At the rev-vdW-DF2 level, the band of the symmetric C-H stretch of CH3 bonded to N (4 modes per cell) at the reacting site after the step O-H* + HfCp(NMe2)3 → O-Hf(C5H5)(NMe2)2* + HNMe2 on hydroxylated α-cristobalite SiO₂(101) (single silanols, 4.9 OH/nm²) (1.6 nm² cell) (remark: not checked against measurements; the product may have lower forms) shows an IR intensity per cell with the field normal to the surface of 45 km/mol.
At the r2SCAN+rVV10 level, the band of the bend of SiH bonded to two Si (the higher in wavenumber of 2 such; one mode per cell) at the reacting site after the step H* + H* → H2(g) (with both atoms from the first of two neighbouring top atoms that aren't dimerised (SiH-H and SiH-H); each site atom also has an outer H) on H-covered Si(001)-2×1 (2.4 nm² cell) (remark: not checked against measurements; this method's intensities are noisy on Si and Ge, and weak ones by twofold or more; the product may have lower forms) shows an IR intensity per cell with the field normal to the surface of 0.0 km/mol.